## amorphous oxide with a metal composition of In:Ga:Zn = 4:2:3, Zn atom (neighbours O at 1.92, 1.99 and 2.00 Å; H at 1.58 Å; nearest metal In at 3.02 Å; 1.58 Å from the defect) at an O vacancy with one H 3.7 Å away (charge -1; as H on metal; the missing O was bonded to 1 In, 1 Ga and 2 Zn; the metals nearest to the vacant site are Zn at 1.6 Å, In at 2.0 Å, In at 2.2 Å, Zn at 2.3 Å and Ga at 3.0 Å)
r²SCAN results
remark: such values missed their lab check; a learned potential made the glass; it may ionize in a larger cell; metals trap two of the electrons, and in HSE06 such forms are almost never as stable as charge +1
⁶⁷Zn quadrupolar coupling constant C_Q: -20.1 MHz
quadrupolar asymmetry: 0.57

## glassy InGaZnO<sub>4</sub>, Zn atom (bonded to 4 O; 3.87 Å from the defect) at an O vacancy with one H 2.3 Å away (charge -1; as H on metal; the missing O was bonded to 1 In and 2 Ga; the metals nearest to the vacant site are Ga at 1.5 Å, Zn at 1.6 Å, Zn at 2.3 Å, Ga at 2.5 Å and Ga at 3.0 Å)
HSE06 on r2SCAN geometries results
remark: such values missed their lab check; a learned potential made the glass; metals trap two of the electrons, and in HSE06 such forms are almost never as stable as charge +1; the sign means little, as η is near 1
⁶⁷Zn quadrupolar coupling constant C_Q: 20.1 MHz

## amorphous gallium zinc oxide with an atomic Ga:Zn ratio of 1:1, Zn atom (bonded to 4 O; 3.61 Å from the defect) at an O vacancy (charge 0; the missing O was bonded to 3 Ga; nearest metals Ga at 1.5 Å, Ga at 1.9 Å, Ga at 2.1 Å, Zn at 3.2 Å and Zn at 3.6 Å)
HSE06 on r2SCAN geometries results
remark: such values missed their lab check; a learned potential made the glass; includes a lasting rearrangement of the glass; the sign means little, as η is near 1
⁶⁷Zn quadrupolar coupling constant C_Q: -10.0 MHz

## amorphous In-Zn oxide (In:Zn = 1:3), Zn atom (bonded to 5 O; 3.37 Å from the defect) at interstitial H (charge -1; as H on metal; nearest metals Zn at 1.6 Å, Zn at 1.7 Å, Zn at 2.0 Å, Zn at 2.6 Å and Zn at 3.4 Å)
HSE06 on r2SCAN geometries results
remark: such values missed their lab check; a learned potential made the glass; usually not the lowest form at this charge
⁶⁷Zn quadrupolar coupling constant C_Q: 15.9 MHz